Computed values

HSE06 predicts that the point defect P(S) in KAuS5 (Ibam) (site 16k at 0.21 0.18 0.11) has a (+/0) charge transition level above the VBM of 0.71 eV, a (+/0) charge transition level below the CBM of 1.91 eV, a (0/−) charge transition level above the VBM of 1.61 eV and a (0/−) charge transition level below the CBM of 1.00 eV. r²SCAN gives the In(Ga)-Cd(Ga) associate in gallium(III) nitride (GaN) a (+/0) charge transition level above the VBM of -0.10 eV and a (0/−) charge transition level above the VBM of 0.27 eV. r²SCAN+rVV10 with HSE06 band edges predicts that the point defect V(Si) in Tb2SiCl2 (P-3m1) (remark: further charges may be stable; 4f levels left out) has a (2+/+) charge transition level above the VBM of 0.15 eV, a (2+/+) charge transition level below the CBM of 0.03 eV, a (+/0) charge transition level above the VBM of 0.18 eV and a (+/0) charge transition level below the CBM of 0.01 eV. r²SCAN with HSE06 band edges predicts that the point defect Na(Pr) in NaPrO2 (I41/amd) (remark: further charges may be stable; 4f levels left out) has a (−/2−) charge transition level above the VBM of 1.47 eV and a (−/2−) charge transition level below the CBM of 3.27 eV. HSE06 gives the point defect Co(Mg) in SrLaMgTaO6 (Pc) a (3+/2+) charge transition level above the VBM of 0.18 eV, a (3+/2+) charge transition level below the CBM of 5.62 eV, a (2+/+) charge transition level above the VBM of 0.89 eV, a (2+/+) charge transition level below the CBM of 4.92 eV, a (+/0) charge transition level above the VBM of 1.59 eV and a (+/0) charge transition level below the CBM of 4.21 eV. r²SCAN with HSE06 band edges predicts that Pr on Ca's site in Ca3Al2Si3O12 (Ia-3d) (remark: 4f levels left out) has a (+/0) charge transition level above the VBM of 5.80 eV, a (+/0) charge transition level below the CBM of 1.26 eV, a (0/−) charge transition level above the VBM of 6.98 eV and a (0/−) charge transition level below the CBM of 0.09 eV. HSE06 gives the point defect Zn(Cu) in CuMg2InS4 (I-42m) (remark: further charges may be stable) a (+/0) charge transition level above the VBM of 2.35 eV and a (+/0) charge transition level below the CBM of 0.05 eV. PBE0 predicts that the V(N)-Al(B) associate in h-boron nitride (remark: Al_B–v_N(-1) has rearranged away from the named sites) has a (0/−) charge transition level above the VBM of 4.36 eV. r²SCAN with HSE06 band edges predicts that the point defect Li(i) in tetragonal platinum monosulfide has a (+/0) charge transition level above the VBM of 1.63 eV and a (+/0) charge transition level below the CBM of 0.02 eV. HSE06 gives the point defect H(i) in BiSb3Te6 (R-3m) a (+/−) charge transition level above the VBM of 0.41 eV and a (+/−) charge transition level below the CBM of 0.11 eV. HSE06 gives the point defect Cl(S) in changchengite (BiIrS) (remark: further charges may be stable) a (+/0) charge transition level above the VBM of 1.39 eV and a (+/0) charge transition level below the CBM of 0.01 eV. HSE06 gives the point defect V(As) in cesium tetrathioarsenate (Cs3AsS4) (Pnma) a (−/3−) charge transition level above the VBM of 3.42 eV and a (−/3−) charge transition level below the CBM of 0.06 eV. HSE06 gives the point defect V(Se) in bulk Janus 2H-molybdenum sulfide selenide a (0/−) charge transition level above the VBM of 0.83 eV and a (0/−) charge transition level below the CBM of 0.53 eV. HSE06 predicts that Hf vacancy in HfTiO4 (I41/a) has a (4+/3+) charge transition level above the VBM of 1.26 eV, a (4+/3+) charge transition level below the CBM of 3.71 eV, a (0/4−) charge transition level above the VBM of 1.65 eV and a (0/4−) charge transition level below the CBM of 3.32 eV. r²SCAN with HSE06 band edges predicts that the point defect V(Al) in Ga7AlO12 (P-1) has a (2−/3−) charge transition level above the VBM of 2.61 eV and a (2−/3−) charge transition level below the CBM of 1.76 eV. HSE06 predicts that the point defect Mo(i) in zirconium molybdate (ZrMo2O8) (C2/m) has a (6+/5+) charge transition level above the VBM of 1.05 eV, a (6+/5+) charge transition level below the CBM of 3.38 eV, a (5+/4+) charge transition level above the VBM of 2.24 eV, a (5+/4+) charge transition level below the CBM of 2.18 eV, a (4+/3+) charge transition level above the VBM of 2.61 eV and a (4+/3+) charge transition level below the CBM of 1.82 eV. r²SCAN predicts that the C(i)-C(i) associate in 4H-silicon carbide has a (2+/+) charge transition level above the VBM of 0.05 eV and a (+/0) charge transition level above the VBM of 0.52 eV. r²SCAN+rVV10 with HSE06 band edges predicts that Ba on Cs's site in Cs3Al2Sb3 (P21/m) (site 2e at 0.96 0.25 0.6) (remark: further charges may be stable) has a (+/0) charge transition level above the VBM of 1.21 eV and a (+/0) charge transition level below the CBM of 0.05 eV. r²SCAN with HSE06 band edges predicts that the point defect N(Zn) in Zn4P6ON12 (I-43m) has a (2+/+) charge transition level above the VBM of 0.78 eV, a (2+/+) charge transition level below the CBM of 3.85 eV, a (+/0) charge transition level above the VBM of 1.24 eV, a (+/0) charge transition level below the CBM of 3.40 eV, a (0/−) charge transition level above the VBM of 2.02 eV and a (0/−) charge transition level below the CBM of 2.62 eV. PBE0 predicts that the Y(Hf)-Mg(Hf) associate in HZO (HfZrO4) (Pc) (an ordered alloy) (remark: Mg_Hf–Y_Hf(-3) can rearrange into a lower defect; Mg_Hf–Y_Hf can rearrange into a lower defect) has a (−/3−) charge transition level above the VBM of 2.02 eV. r²SCAN with HSE06 band edges predicts that the point defect Ti(i) in aluminum nitride (AlN) has a (+/0) charge transition level above the VBM of 4.72 eV and a (+/0) charge transition level below the CBM of 0.88 eV. HSE06 gives Mg on Sc's site in Rb2YScTe4 (P2/m) a (0/−) charge transition level above the VBM of 0.04 eV and a (0/−) charge transition level below the CBM of 1.72 eV. HSE06 gives the point defect O(As) in Ba13Sn8Si6As22 (I-42m) (site 8g at 0.19 0 0.5) a (+/0) charge transition level above the VBM of 1.15 eV and a (+/0) charge transition level below the CBM of 0.02 eV. HSE06 gives the V(Zn)-Al(Zn) associate in zinc(II) selenide (ZnSe) (remark: the host may rearrange around Al_Zn–v_Zn(+1)) a (+/0) charge transition level above the VBM of 0.32 eV and a (+/0) charge transition level below the CBM of 2.09 eV.